Simulation summary

* Al(111) on LaGaO3(120) (orthorhombic perovskite structure): r2SCAN+rVV10 metal–substrate distance 1.70 angstrom
* TiPdGe on a CdTe(110) substrate: r2SCAN with HSE06 band edges (remark: this method failed its lab check) n-type barrier height 0.13 eV, p-type barrier height 1.11 eV
* anti-Ruddlesden-Popper Ca$_4$P$_2$O(110) on an orthorhombic Sb$_2$Se$_3$(100) substrate: r2SCAN+rVV10 with HSE06 band edges valence-band offset (Ca$_4$P$_2$O minus Sb$_2$Se$_3$) 0.82 eV, conduction-band offset (Ca$_4$P$_2$O minus Sb$_2$Se$_3$) 1.51 eV
* NbRh$_3$ on a CdZnTe$_2$(110) substrate: r²SCAN interfacial energy γ 1.12 J/m2
* a-Al$_{0.7}$Si$_{0.3}$O$_{1.65}$ on 4H-SiC: dielectric-dependent PBE0 (remark: a learned potential made the glass) calculated gate dielectric bandgap 7.865 eV
* Ni(001)/ZnF$_2$(110) (rutile type): r2SCAN+rVV10 (remark: this method failed a lab check: a work of adhesion's change between two substrates) separation work 1.05 J/m2, work of adhesion (limited to the metal's work of cohesion) 1.05 J/m2, equilibrium contact angle 130 degrees
* cubic ZnS(110) on an orthorhombic Ca$_2$Ga$_2$O$_5$(010) substrate: r2SCAN+rVV10 with HSE06 band edges valence-band offset (ZnS minus Ca$_2$Ga$_2$O$_5$) 1.18 eV, conduction-band offset (ZnS minus Ca$_2$Ga$_2$O$_5$) 0.58 eV
* tetragonal Ti$_5$Si$_4$(001) on a tetragonal Ba$_3$In$_2$O$_6$(001) substrate: r2SCAN+rVV10 with HSE06 band edges (remark: this method failed a lab check: a barrier's change between two metals on one substrate) n-type barrier height -0.40 eV, p-type barrier height 2.52 eV
* α-SrTa$_2$O$_6$(101)/cubic Cs$_2$TeCl$_6$(111): r2SCAN+rVV10 ideal work of separation (W$_{sep}$) 0.61 J/m2, d$_{min}$ (film–substrate) 2.89 angstrom, interface dipole (ID) -0.63 eV
* C2/c GdNbO4(010) on Fm-3m ZrO2(110): r2SCAN+rVV10 with HSE06 band edges (remark: 4f levels left out) valence-band offset (GdNbO$_4$ minus ZrO$_2$) -0.96 eV, conduction-band offset (GdNbO$_4$ minus ZrO$_2$) -0.76 eV
* a-Hf$_{0.6}$Ga$_{0.4}$O$_{1.1}$N$_{0.47}$ on InAs: r2SCAN with hybrid band edges (remark: a learned potential made the glass; this method failed its lab check) conduction-band offset ΔE$_c$ (barrier for electrons) 2.552 eV, valence-band offset ΔE$_v$ (barrier for holes) 1.527 eV
* rhombohedral Bi$_2$GeTe$_4$(0001) on a triclinic HfZrO$_4$(001) [baddeleyite (001)] substrate: r2SCAN+rVV10 with HSE06 band edges valence-band offset (Bi$_2$GeTe$_4$ minus HfZrO$_4$) 2.84 eV